1. non-crystalline HfF₄, reaction Hf* + TMEDA(g) → Hf(TMEDA)* (TMEDA = tetramethylethylenediamine) at a top Hf atom (originally bonded to 6 F), lateral cell area of 1.39 nm²: RPBE//r2SCAN+rVV10 (remark: not checked against measurements; one site of one small amorphous model) energy change on ligand uptake -0.07 eV
2. CNH* → CN* + H* on the Mo/N-terminated β-Mo₂N(001) surface: harmonic transition-state theory on r2SCAN+rVV10//rev-vdW-DF2 (remark: the same calculation in rev-vdW-DF2 missed its lab check on barriers; the program warned about an electronic state) 200 °C forward rate constant, log10(k/s⁻¹) 5.6, 300 °C forward rate constant, log10(k/s⁻¹) 7.0, 400 °C forward rate constant, log10(k/s⁻¹) 7.9